| formula | space group | system | theory | remark | result |
|---|---|---|---|---|---|
| monoclinic HfO2 | P21/c | N on O's site next to a vacancy of O, on the O site with 4 Hf neighbours at a mean 2.20 Å and the O site with 3 Hf neighbours at a mean 2.08 Å, net spin 1 μB at charge 0 and 0 μB at charge -1, in a metastable form at charge -1 | r²SCAN | this method missed its lab check | ε(0/−1) − Ev 3.77 eV; Ec − ε(0/−1) 0.81 eV |
| hexagonal La2O3 | - | zirconium dopant on a lanthanum site next to a nitrogen dopant on an oxygen site, in its lowest form at each charge | HSE | its two charges lie on unlike sites or axes; not checked against measurements | ε(+3/0) − Ev 2.05 eV |
| AlSb | - | niobium dopant on an aluminum site | r2SCAN+rVV10 with HSE06 band edges | spin-orbit coupling matters here, and is left out; less sure for a partly filled d or f shell | ε(+1/0) − Ev 0.24 eV; Ec − ε(+1/0) 1.52 eV; ε(0/−1) − Ev 1.42 eV; Ec − ε(0/−1) 0.33 eV |
| an extra Ni atom in amorphous Y2O3 | - | mean over cells' lowest sites | r²SCAN | not checked against measurements; a learned potential made the glass; charge or spin leaves the guest in some cells | ε(0/−1) − Ev 3.74 eV |
| extra Sc atom in organosilicate glass (SiCOH) with one methyl group to each Si | - | mean over cells' lowest sites | PBEsol on r2SCAN geometries | not checked against measurements; the glass is a bond-switching model | ε(+2/+1) − Ev 1.19 eV; ε(+1/0) − Ev 4.41 eV |
| Zn4SeS3 | #215 | iridium dopant on a zinc site, an ordered alloy | DD-RSH-CAM | spin-orbit coupling matters here, and is left out; less sure for a partly filled d or f shell | ε(+2/+1) − Ev 0.52 eV; Ec − ε(+2/+1) 3.18 eV; ε(+1/0) − Ev 1.12 eV; Ec − ε(+1/0) 2.59 eV; ε(0/−1) − Ev 2.84 eV; Ec − ε(0/−1) 0.87 eV |
| 4H-SiC | P63mc | Al on Si's site next to a vacancy of C, on the hexagonal site of Si and the quasi-cubic site of C, net spin 0 μB at charge -1 and 1 μB at charge -2, in a metastable form at charge -1 | r²SCAN | the spin is unsure; this method missed its lab check | ε(−1/−2) − Ev 2.56 eV; Ec − ε(−1/−2) 0.05 eV |
| ZrSiO4 | I41/amd | interstitial Mo | HSE | a lower state may be missing; less sure for a partly filled d or f shell; a charge may not be stable; the host's gap may be too narrow; this method missed its lab check | ε(+5/+4) − Ev 2.04 eV; Ec − ε(+5/+4) 4.42 eV; ε(+4/+3) − Ev 2.09 eV; Ec − ε(+4/+3) 4.37 eV |
| HfZrO4 | #7 | hydrogen interstitial next to a tungsten dopant on a hafnium site, net spin 1 μB at charge 0 and 2 μB at charge -1, in a metastable form at charge 0 | r²SCAN | this method missed its lab check | ε(0/−1) − Ev 3.23 eV; Ec − ε(0/−1) 1.24 eV |
| orthorhombic Sb2Se3 | - | lithium dopant on an antimony site, on the 4c site with 6 Se neighbours at a mean 2.95 Å | DD-RSH-CAM | - | ε(0/−2) − Ev 0.40 eV; Ec − ε(0/−2) 0.97 eV |
| monoclinic ZrO2 | - | chlorine dopant on an oxygen site, on the O site with 3 Zr neighbours at a mean 2.09 Å, net spin 1 μB at charge +2 and 0 μB at charge +1 | r²SCAN | one charge is never the lowest (negative U); one charge would lose its carrier to a band; the host itself traps this carrier about as well; this method missed its lab check | ε(+2/+1) − Ev -0.21 eV; Ec − ε(+2/+1) 4.36 eV |
| InP | - | antimony dopant on an indium site, in its lowest form at each charge | DD-r2SCAN | - | ε(+1/0) − Ev 1.19 eV; pressure derivative of the (+1/0) level position above the valence-band maximum 23 meV/GPa; pressure coefficient of the energy separation from the (+1/0) level up to the CBM 64 meV/GPa |
| rhombohedral YOF | R-3m | Bi on Y's site | G₀W₀@r2SCAN + r2SCAN relaxation energies | spin-orbit coupling matters here, and is left out; the host's gap may be too narrow; not converged with the cell's size; not checked against measurements | ε(+1/0) − Ev 1.47 eV |
| Ga3AlP4 | #215 | rhodium dopant on an aluminum site, an ordered alloy | r2SCAN with HSE06 band edges | less sure for a partly filled d or f shell; a charge may not be stable | ε(−1/−2) − Ev 2.03 eV; Ec − ε(−1/−2) 0.26 eV |
| Ga7AlAs8 | F-43m | Nb on Ga's site, an ordered alloy, on the 4a site with 4 As neighbours at a mean 2.46 Å | HSE | spin-orbit coupling matters here, and is left out; less sure for a partly filled d or f shell | ε(+1/0) − Ev 0.33 eV; Ec − ε(+1/0) 1.15 eV |
| MgZn3Se4 | #215 | tin dopant on a selenium site, an ordered alloy | r2SCAN with HSE06 band edges | the host's gap may be too narrow | ε(+1/0) − Ev 1.10 eV; Ec − ε(+1/0) 1.53 eV; ε(0/−1) − Ev 1.82 eV; Ec − ε(0/−1) 0.82 eV |
| GeAsSe | Pnna | interstitial Au | r2SCAN+rVV10 with HSE06 band edges | a lower state may be missing; spin-orbit coupling matters here, and is left out; less sure for a partly filled d or f shell | ε(+1/−1) − Ev 1.80 eV; Ec − ε(+1/−1) 0.47 eV |
| MgZn7Se8 | #216 | boron dopant on a zinc site, an ordered alloy, on the 24g site with 4 Se neighbours at a mean 2.46 Å | r2SCAN with HSE06 band edges + a hydrogenic model with r2SCAN's band mass | the host's gap may be too narrow; this method missed its lab check | ε(+1/0) − Ev 2.47 eV; Ec − ε(+1/0) 0.02 eV |
| Pb on Mo's site in free-standing monolayer 2H-MoS2 | - | - | r2SCAN+rVV10 | the same atoms are lower as another defect; such values missed their lab check | ε(+1/0) − Ev 0.18 eV; Ec − ε(+1/0) 1.59 eV; CTL (+1/0) w.r.t. vacuum -5.98 eV; ε(0/−1) − Ev 1.01 eV; Ec − ε(0/−1) 0.75 eV; CTL (0/-1) w.r.t. vacuum -5.15 eV |
| InGaZnO4 | #10 | zinc on the gallium site next to a tin dopant on an indium site, with its cations ordered, on the In site with 6 O neighbours at a mean 2.19 Å, net spin 1 μB at charge +1 and 0 μB at charge 0 | r²SCAN | one charge would lose its carrier to a band; this method missed its lab check | ε(+1/0) − Ev -0.05 eV; Ec − ε(+1/0) 1.85 eV |
| cubic Sc2O3 | - | carbon dopant on an oxygen site | DD-RSH-CAM | an unsure finite-size correction; the host's gap may be too wide | ε(+6/+4) − Ev 2.78 eV; Ec − ε(+6/+4) 4.50 eV |
| β-Si3N4 | #176 | titanium dopant on a silicon site next to a magnesium dopant on a silicon site, net spin 0 μB at charge -2 and 1 μB at charge -3 | r²SCAN | the pair isn't bound at some charges; this method missed its lab check | ε(−2/−3) − Ev 4.46 eV; Ec − ε(−2/−3) 0.52 eV |
| cubic Y2O3 | - | zirconium dopant on an yttrium site next to a zirconium dopant on an yttrium site, in its lowest form at each charge | DD-r2SCAN | the pair may not be bound; not checked against measurements | ε(+2/0) − Ev 5.63 eV; pressure derivative of the (+2/0) level position above the valence-band maximum 14 meV/GPa; pressure coefficient of the energy separation from the (+2/0) level up to the CBM 16 meV/GPa |
| zinc-blende GaAs | F-43m | B on Ga's site next to Ga on As's site, in its lowest form at each charge | DD-r2SCAN | the spin is unsure | ε(0/−1) − Ev 0.46 eV; pressure derivative of the (0/-1) level position above the valence-band maximum -27 meV/GPa; pressure coefficient of the energy separation from the (0/-1) level up to the CBM 141 meV/GPa |